{"compound": "wurtzite GaN", "space_group": "P6₃mc", "system": "beryllium incorporated on the gallium sublattice neighboring magnesium incorporated on the gallium sublattice, spin state with total moment 1 μB for defect charge +1 and 0 μB for defect charge 0", "method": "HISS + one-dimensional multiphonon theory with HSE06 coupling", "remark": "one charge is never the lowest (negative U); the spin is unsure; such values missed their lab check badly, and real capture can be far faster", "direct multiphonon hole capture cross-section at room temperature, charge state 0 [cm²]": 1.6e-15}
{"compound": "interstitial C near the interface of amorphous HfO2 on amorphous InGaZn4O7", "system": "4.3 Å into the amorphous HfO2 from interface 1, bonded to 3 O at charge +4, bonded to 1 Hf + 2 O at charge +2", "method": "r2SCAN meta-GGA", "remark": "one site in one model; includes a wider rearrangement of the stack; not converged with the cell's size; the same calculation in HSE06 missed its lab check", "effective Hubbard correlation energy U of the defect at charge +3 [eV]": -1.74}